First-principles data

Formula & Space group & Functional & Remark & ΔHf [eV atom⁻¹] \\
\hline
rhombohedral HgPb3S4 & R-3m & PET-OMat-S (machine-learned potential) & - & -0.39 \\
monoclinic Se3Cl2 & P21/c & DFT-LDA & doubtful: it includes the strain energy of another functional's geometry & -0.27 \\
tetragonal NbRuCa2O6 & I4/m & revPBE & - & -2.41 \\
CaSc2HfO6 & R32 & DFT (PBE) & - & -3.25 \\
rhombohedral BiSnSbTe4 & R3m & rev-vdW-DF2 & - & -0.20 \\
orthorhombic TaTiSiGe & Pmmm & WC & - & -0.38 \\
orthorhombic PbAg2PBr & Cmmm & SCAN & - & 0.05 \\
cubic TiZrBa2O6 & Fm-3m & BLYP & - & -3.45 \\